First-principles data

According to r2SCAN, neutral Vac<sub>Pb</sub> in PbCdSn<sub>2</sub>Te<sub>4</sub> (space group P2/m) (32-atom supercell, elemental reference states) has a formation energy of 1.3 eV.